Calculated properties

harmonic transition-state theory on r2SCAN+rVV10//rev-vdW-DF2 gives the dissociation step *CCHCHCHC → *CHCHCHC + *C on the (100) facet of Rh (remark: the same calculation in rev-vdW-DF2 missed its lab check on barriers) a log10 of the forward rate constant in s⁻¹ at 200 °C of -1.1, a log10 of the forward rate constant in s⁻¹ at 300 °C of 1.4, a log10 of the forward rate constant in s⁻¹ at 400 °C of 3.2 and a log10(k_rev/s⁻¹) at 300 °C, per site at unit coverages of -2.6.

harmonic transition-state theory on rev-vdW-DF2 gives CH2CCHC(ads) → CHCCHC(ads) + H(ads) on Al/Cu-terminated θ-CuAl2(101) (remark: this method missed its lab check on barriers; the surface itself rearranges) a log10 of the forward rate constant in s⁻¹ at 200 °C of -1.8, a log10 of the forward rate constant in s⁻¹ at 300 °C of 0.8, a log10 of the forward rate constant in s⁻¹ at 400 °C of 2.6 and a log10(k_rev/s⁻¹) at 300 °C, per site at unit coverages of 5.3.

harmonic transition-state theory on RPBE//rev-vdW-DF2 gives loss of NH3 from Mo((CH3)3CN)2(NH3)* to give Mo((CH3)3CN)2* + NH3* on Mo/N-terminated β-Mo2N(001) (remark: the program warned about an electronic state) a log10 of the forward rate constant in s⁻¹ at 200 °C of 11.1, a log10 of the forward rate constant in s⁻¹ at 300 °C of 11.6, a log10 of the forward rate constant in s⁻¹ at 400 °C of 12.0 and a log10(k_rev/s⁻¹) at 300 °C, per site at unit coverages of 5.9.

harmonic transition-state theory on RPBE//rev-vdW-DF2 predicts that the reaction MoO2(acac)2* → MoO2(CH3C(O)CC(CH3)O)(acac)* + H* on Mo(110) precovered with 5.7 CH3 per nm² (1.75 nm² cell, acac: acetylacetonate) (remark: may be too fast, as any rise to the separated fragments isn't counted) has a log10 of the forward rate constant in s⁻¹ at 200 °C of 6.7, a log10 of the forward rate constant in s⁻¹ at 300 °C of 7.9, a log10 of the forward rate constant in s⁻¹ at 400 °C of 8.7 and a base-10 logarithm of the reaction probability per incident gas molecule at 300 °C, if not blocked by the layer of -13.1.

harmonic transition-state theory on rev-vdW-DF2 gives the reaction Ni(CH2CHCH2)2* → Ni(CH2CHCH2)(CH2CCH2)* + H* on Si-terminated NiSi2(111) precovered with 2.6 N(CH3)2 per nm² (1.15 nm² cell) (remark: this method missed its lab check on clean surfaces' barriers; the barrier may be too low, as DFT didn't follow the whole path; may be too fast, as any rise to the separated fragments isn't counted) a log10 of the forward rate constant in s⁻¹ at 200 °C of -1.0, a log10 of the forward rate constant in s⁻¹ at 300 °C of 1.7, a log10 of the forward rate constant in s⁻¹ at 400 °C of 3.6 and a base-10 logarithm of the reaction probability per incident gas molecule at 300 °C, if not blocked by the layer of -0.1.

harmonic transition-state theory on r2SCAN+rVV10//rev-vdW-DF2 predicts that the reaction Ir(hfac)(CO)2* → Ir(CF3C(O)CC(CF3)O)(CO)2* + H* on Ir(111) precovered with 7.4 Si per nm² (1.61 nm² cell, hfac: hexafluoroacetylacetonate) (remark: the same calculation in rev-vdW-DF2 missed its lab check on clean surfaces' barriers; the surface itself rearranges; may be too fast, as any rise to the separated fragments isn't counted) has a log10 of the forward rate constant in s⁻¹ at 200 °C of -6.8, a log10 of the forward rate constant in s⁻¹ at 300 °C of -3.2, a log10 of the forward rate constant in s⁻¹ at 400 °C of -0.6 and a log10 of the reactive sticking coefficient at 300 °C of 0.0.

harmonic transition-state theory on optB88-vdW//rev-vdW-DF2 gives the reaction Ru(C6H6)(tmm)* → Ru(CH2C(CH)CH2)(C6H6)* + H* on Ru(0001) precovered with 3.1 tmm per nm² (1.59 nm² cell, tmm: trimethylenemethane) (remark: the same calculation in rev-vdW-DF2 missed its lab check on clean surfaces' barriers; may be too fast, as any rise to the separated fragments isn't counted) a log10 of the forward rate constant in s⁻¹ at 200 °C of -10.1, a log10 of the forward rate constant in s⁻¹ at 300 °C of -6.2, a log10 of the forward rate constant in s⁻¹ at 400 °C of -3.4 and a base-10 logarithm of the reaction probability per incident gas molecule at 300 °C, if not blocked by the layer of -17.2.

harmonic transition-state theory on rev-vdW-DF2 gives the surface reaction NH3* + F* ⟶ NH2* + HF* on the Al/Ru-terminated RuAl(110) slab (remark: this method missed its lab check on barriers) a 200 °C forward rate constant per site at unit coverages, log10(k/s⁻¹) of -0.9, a 300 °C forward rate constant per site at unit coverages, log10(k/s⁻¹) of 1.3, a 400 °C forward rate constant per site at unit coverages, log10(k/s⁻¹) of 2.8 and a log10(k_rev/s⁻¹) at 300 °C, per site at unit coverages of 9.8.

harmonic transition-state theory on r2SCAN+rVV10//rev-vdW-DF2 predicts that the reaction Al(dmap)(CH3)2* → Al(dmap)(CH3)* + CH3* on Al/Cu-terminated η2-CuAl(001) (axes b < c < a) (dmap: 1-dimethylamino-2-propoxide) (remark: the same calculation in rev-vdW-DF2 missed its lab check on barriers) has a log10 of the forward rate constant in s⁻¹ at 200 °C of 7.6, a log10 of the forward rate constant in s⁻¹ at 300 °C of 8.6, a log10 of the forward rate constant in s⁻¹ at 400 °C of 9.2, a log10(k_rev/s⁻¹) at 300 °C, per site at unit coverages of 7.2 and a log10 of the reactive sticking coefficient at 300 °C of 0.0.

harmonic transition-state theory on r2SCAN+rVV10//rev-vdW-DF2 gives the reaction SiH3CH3* → CH3* + SiH3* on Si-terminated tetragonal MoSi2(112) precovered with 3.6 (Cp) per nm² (1.65 nm² cell) (remark: the same calculation in rev-vdW-DF2 missed its lab check on clean surfaces' barriers; the barrier may be too high, as the path starts above the reactants' lowest state; the layer rearranges into a higher form than its reference, and a lower one may exist; the search may have missed a lower arrangement of the layer) a log10 of the forward rate constant in s⁻¹ at 200 °C of -16.0, a log10 of the forward rate constant in s⁻¹ at 300 °C of -11.3, a log10 of the forward rate constant in s⁻¹ at 400 °C of -7.9 and a base-10 logarithm of the reaction probability per incident gas molecule at 300 °C, if not blocked by the layer of -24.0.

harmonic transition-state theory on RPBE//rev-vdW-DF2 predicts that the reaction Co(acac)3* → Co(acac)2* + acac* on Si-terminated CoSi2(111) precovered with 16.1 Si per nm² (1.49 nm² cell, acac: acetylacetonate) (remark: the barrier may be far too high, as the path may not begin at the reactant's lowest pose; DFT didn't follow the whole path; may be too fast, as any rise to the separated fragments isn't counted; the reactant is unbound in this method, so this means little) has a log10 of the forward rate constant in s⁻¹ at 200 °C of 7.4, a log10 of the forward rate constant in s⁻¹ at 300 °C of 8.9 and a log10 of the forward rate constant in s⁻¹ at 400 °C of 10.0.

harmonic transition-state theory on rev-vdW-DF2 predicts that the splitting of Ta(CH3)3Cl2* into Ta(CH3)2Cl2* and CH3* on the silicon-terminated (10-12) face of TaSi2 already carrying 7.9 adsorbed chlorine atoms per square nanometer (1.53 nm² cell) (remark: this method missed its lab check on clean surfaces' barriers; the surface itself rearranges; the layer rearranges into a lower form than its reference; counts from the reactant's rearranged layer; the top may be too high, as its layer is in a higher form than the reactant's; may include a further rebuilding of the surface; DFT didn't follow the whole path; may be too fast, as any rise to the separated fragments isn't counted) has a log10 of the forward rate constant in s⁻¹ at 200 °C of 1.4, a log10 of the forward rate constant in s⁻¹ at 300 °C of 3.1 and a log10 of the forward rate constant in s⁻¹ at 400 °C of 4.3.

harmonic transition-state theory on RPBE//rev-vdW-DF2 predicts that the reaction Zr(CH3O)* + H* → Zr* + CH3OH* on Al-terminated D023-ZrAl3(110) (remark: the saddle is only one stage's, and another may be higher; DFT didn't follow the whole path) has a 200 °C forward rate constant per site at unit coverages, log10(k/s⁻¹) of -12.8, a 300 °C forward rate constant per site at unit coverages, log10(k/s⁻¹) of -8.4, a 400 °C forward rate constant per site at unit coverages, log10(k/s⁻¹) of -5.4 and a log10(k_rev/s⁻¹) at 300 °C, per site at unit coverages of 9.7.

harmonic transition-state theory on rev-vdW-DF2 gives the reaction CH3N(CH2)CH3* → CH3N(CH2)CH2* + H* on Al-terminated Ni2Al3(10-11) (remark: this method missed its lab check on barriers) a log10 of the forward rate constant in s⁻¹ at 200 °C of -0.1, a log10 of the forward rate constant in s⁻¹ at 300 °C of 2.1, a log10 of the forward rate constant in s⁻¹ at 400 °C of 3.7 and a log10(k_rev/s⁻¹) at 300 °C, per site at unit coverages of -2.7.

harmonic transition-state theory on optB88-vdW//rev-vdW-DF2 gives the reaction Ni(EtCp)2* → Ni(cyclo[C(CHCH3)CHCHCHCH])(EtCp)* + H* on Al/Ni-terminated NiAl(110) precovered with 2.4 (EtCp) per nm² (1.64 nm² cell) (remark: the same calculation in rev-vdW-DF2 missed its lab check on clean surfaces' barriers; the barrier may be too high, as the path starts above the reactants' lowest state; the layer rearranges into a higher form than its reference, and a lower one may exist; the search may have missed a lower arrangement of the layer; may be too fast, as any rise to the separated fragments isn't counted) a log10 of the forward rate constant in s⁻¹ at 200 °C of -5.3, a log10 of the forward rate constant in s⁻¹ at 300 °C of -2.2, a log10 of the forward rate constant in s⁻¹ at 400 °C of -0.1 and a base-10 logarithm of the reaction probability per incident gas molecule at 300 °C, if not blocked by the layer of -11.1.

harmonic transition-state theory on r2SCAN+rVV10//rev-vdW-DF2 predicts that the SiH3SiH2SiH2–H bond-breaking step Si3H8* → SiH3SiH2SiH2* + H* on Ni-terminated δ-Ni2Si(100) (b < a < c) with 5.7 Cl nm⁻² preadsorbed (1.05 nm² cell) (remark: the same calculation in rev-vdW-DF2 missed its lab check on clean surfaces' barriers; an adsorbed state may be short-lived; it may split as it lands) has a log10 of the forward rate constant in s⁻¹ at 200 °C of 11.5, a log10 of the forward rate constant in s⁻¹ at 300 °C of 11.4 and a log10 of the forward rate constant in s⁻¹ at 400 °C of 11.4.